Calculated properties

We ran PBEsol on HSE06 geometries on Fe on Si's site in 4H-SiC (P63mc) (4H polytype, charge +2, spin 1, on the hexagonal site of Si, about C3v symmetry, nucleus: C with 1 Fe at 1.91 Å and 3 Si at 1.92 to 1.93 Å, 1.91 Å from the atom with the most spin, mean of 3 alike) (remark: may be spin-contaminated) and found that its isotropic ¹³C hyperfine coupling a is -6.62 MHz, its axial ¹³C hyperfine coupling b (A∥ = a + 2b) is -1.94 MHz and its net spin on the atom (in its Voronoi cell) is -0.010 electrons.